DFT results

Formula	Symmetry	Functional	Remark	ΔE_mix vs. Cm In2GaAlAs3P and Cm In2GaAlSb3P [meV atom⁻¹]
monoclinic ordered In0.5Ga0.25Al0.25Sb0.25As0.5P0.25	Cm	WC	doubtful: it includes the strain energy of another functional's geometry	18.08